Within HSE, Co on the Si site (Co_Si) in beta-Si2W (1 of 18 replaced) (remark: doubtful: it includes the strain energy of another functional's geometry) is found to have a substitution energy of 0.98 eV.
Within HSE, Cs on the K site (Cs_K) (site 3 of 3) in K3NaSn2Zn2 in #6 (1 of 12 replaced) is found to have a substitution energy of 0.12 eV.
Within PET-MAD-S 1.6 (machine-learned potential), Al on the Ge site (Al_Ge) in GeSc2Te4 in #12 (1 of 5 replaced) is found to have a substitution energy of -0.66 eV.
In on the Hf site (In_Hf) in ordered Hf0.5Ti0.5Te2 in #74 (1 of 4 replaced) was studied in r²SCAN, where its substitution energy equals 2.34 eV.
Within r²SCAN, Sn on the Ti site (Sn_Ti) in beta-Al2O5Ti in #63 (1 of 6 replaced) is found to have a substitution energy of 5.03 eV.
Within PET-OMat-S+D3(BJ) (machine-learned potential), In on the Cd site (In_Cd) in Br6Cd2Sn in #12 (1 of 8 replaced) is found to have a substitution energy of 0.72 eV.
Within DFT-LDA, Bi on the Sb site (Bi_Sb) in CsNaSb in #139 (1 of 10 replaced) (remark: doubtful: it includes the strain energy of another functional's geometry) is found to have a substitution energy of 0.06 eV.
Within r²SCAN, Cu on the Pt site (Cu_Pt) (next to 8 Fe and 4 Pt) in Fe5Pt3 in #65 (1 of 12 replaced) is found to have a substitution energy of 0.60 eV.
Nb substituting for Ta (next to 5 Ta and 3 W) in Ta4W3 in R-3m (1 in 16) was studied in optB86b-vdW (remark: doubtful: it includes the strain energy of another functional's geometry), where its substitution energy equals -0.01 eV.
Bi on the Sn site (Bi_Sn) in AuIn3SbSn in #25 (1 of 4 replaced) was studied in PET-MAD-S 1.6 (machine-learned potential), where its substitution energy equals -0.07 eV.
Al substituting for Cd in CsAgCdTe2 in I-4m2 (1 in 5) was studied in DFT-LDA (remark: doubtful: it includes the strain energy of another functional's geometry), where its substitution energy equals 0.72 eV.
Cr on the In site (Cr_In) in hexagonal GaInO3 (1 of 6 replaced) was studied in GGA-PBEsol, where its substitution energy equals -0.44 eV.
Within HSE, Ca on the Mg site (Ca_Mg) (site 2 of 2) in Mg4ScSe5 in #139 (1 of 20 replaced) (remark: doubtful: it includes the strain energy of another functional's geometry) is found to have a substitution energy of -1.49 eV.
Pb substituting for Si in C54 TiSi2 in Fddd (1 in 24) was studied in r²SCAN+SOC (remark: doubtful: it includes the strain energy of another functional's geometry), where its substitution energy equals 2.48 eV.
Sb on the Sn site (Sb_Sn) in Co4Ga3Sn in #166 (1 of 4 replaced) was studied in GGA-PBEsol, where its substitution energy equals 0.32 eV.
Within AM05, Cs on the K site (Cs_K) in KNaO6Ta2 in #225 (1 of 4 replaced) (remark: doubtful: it includes the strain energy of another functional's geometry) is found to have a substitution energy of 1.52 eV.
Within PET-OMat-S (machine-learned potential), Pt substituting for Au (next to 5 Au, 4 Ca and 1 Sc) in CaScAu4 in P4/mmm (1 in 16) is found to have a substitution energy of 0.10 eV.
Within r²SCAN+SOC, Pb on the Al site (Pb_Al) in AlAsIn3Sb3 in #38 (1 of 4 replaced) (remark: doubtful: it includes the strain energy of another functional's geometry) is found to have a substitution energy of 1.28 eV.
Within GGA-PBEsol, Mo on the In site (Mo_In) (site 2 of 2) in epsilon-InSe in #187 (1 of 16 replaced) (remark: doubtful: it includes the strain energy of another functional's geometry) is found to have a substitution energy of 3.15 eV.
Within TM, Pb on the Mo site (Pb_Mo) in scheelite-type BaMoO4 (1 of 4 replaced) (remark: doubtful: it includes the strain energy of another functional's geometry) is found to have a substitution energy of 9.33 eV.
Within HSE, Sn on the Al site (Sn_Al) (site 1 of 2) in Al4C6Hf2Zr in #166 (1 of 16 replaced) is found to have a substitution energy of 1.92 eV.
Sb substituting for Pt in fluorite-type PtAl2 in Fm-3m (1 in 16) was studied in HSE, where its substitution energy equals 2.41 eV.
Na substituting for Ag in AgAlTe2 in I-42d (1 in 8) was studied in HSE, where its substitution energy equals -1.08 eV.
Within r²SCAN+rVV10, Ni substituting for Bi (next to 3 S) in Bi3Te2S in P-3m1 (1 in 18) (remark: doubtful) is found to have a substitution energy of 1.27 eV.
Within DFT-LDA, Cd on the In site (Cd_In) (next to 3 As and 1 Sb) in AsGaIn3Sb3 in #160 (1 of 12 replaced) (remark: doubtful: it includes the strain energy of another functional's geometry) is found to have a substitution energy of 0.40 eV.
Bi on the Se site (Bi_Se) (site 1 of 2) in Cu3PS2Se2 in #31 (1 of 8 replaced) was studied in GGA-PBEsol, where its substitution energy equals 1.63 eV.
Within MACE-MPA-0 (machine-learned potential), Ta on the Nb site (Ta_Nb) (site 1 of 5) in Nb14SnZn in #123 (1 of 28 replaced) is found to have a substitution energy of 0.06 eV.
Pb on the In site (Pb_In) in GaInO4Zn in #160 (1 of 4 replaced) was studied in HSE (remark: doubtful: it includes the strain energy of another functional's geometry), where its substitution energy equals 2.96 eV.
Within SCAN+rVV10, Gd on the Ta site (Gd_Ta) in wolframite-type GaO4Ta (1 of 4 replaced) (remark: doubtful: it includes the strain energy of another functional's geometry) is found to have a substitution energy of 4.42 eV.
Sb on the Mo site (Sb_Mo) (3-fold site) in MoReS3Te in #6 (1 of 4 replaced) was studied in rVV10, where its substitution energy equals 3.19 eV.
Si substituting for Sb (site 1 of 2) in hexagonal GeSb4Te7 in P-3m1 (1 in 16) was studied in r²SCAN+rVV10, where its substitution energy equals 0.78 eV.
Within r²SCAN, Mo on the Rh site (Mo_Rh) in L12 Rh3Ti (1 of 24 replaced) is found to have a substitution energy of 0.95 eV.